{"formula": "In3Al2P3As2 (010)", "sg": "Cm", "case": "8.2 Å film", "xc": "PBEsol", "surface energy per unit area [J m⁻²]": 0.7}
{"formula": "ordered Hf0.5Zr0.5N (110)", "sg": "P4/mmm", "case": "6.8 Å film", "xc": "PBE", "surface energy per unit area [J m⁻²]": 1.4}
{"formula": "SrCu2Sb2", "sg": "P4/nmm", "case": "(100) surface, 6.9 Å film", "xc": "PET-OMat-S (machine-learned potential)", "surface energy per unit area [J m⁻²]": 0.5}
{"formula": "α-anhydrous cadmium sulfate (100)", "sg": "Pmn21", "case": "9.8 Å film", "xc": "SevenNet-l3i5 (machine-learned potential)", "surface energy per unit area [J m⁻²]": 0.3}